Calculated properties

Crystal & Functional & Remark & Δ$_{r}$E for separately adsorbed species [eV] \\
\hline
CH$_{3}$CH(CH$_{3}$)O* + N$_{2}$H$_{4}$* → CH$_{3}$CH(CH$_{3}$)OH* + NH$_{2}$NH* on TiN(100) (N/Ti termination) & RPBE//rev-vdW-DF2 & not checked against measurements & 0.56 \\
CO$_{2}$(a) → CO(a) + O(a) on the Rh(211) facet & optB88-vdW//rev-vdW-DF2 & not checked against measurements & -0.70 \\